Simulation summary

Calculations on Nb4CoGa in P4/mcc (temperature: 300) with r²SCAN yield a four-phonon scattering fraction for heat-carrying modes at 300 K from the Boltzmann transport equation with r2SCAN of 5.8 % and a phonon MFP at 50% of cumulative κ_L at 300 K from the Boltzmann transport equation with r2SCAN of 52.1 nm. Calculations on TlSc8Se3S9 in P-3m1 (temperature: 300) with r²SCAN yield a four-phonon scattering fraction for heat-carrying modes at 300 K from the Boltzmann transport equation with r2SCAN of 8.3 % and a phonon MFP at 50% of cumulative κ_L at 300 K from the Boltzmann transport equation with r2SCAN of 21.8 nm.